Compound; Space group; System; Method; Remark; Interatomic distance for the most elongated Pd–Pd neighbor pair under 11.2% tensile strain [Å]; Interatomic distance for the most elongated Pd–Pd neighbor pair under 12.5% tensile strain [Å]
Pd; Fm3̄m; under uniaxial tension along [110], all other stress components relaxed; r²SCAN; "a lower, probably false magnetic state was set aside; run without spin, though a magnetic state lies lower at the highest stress"; 3.076; 3.110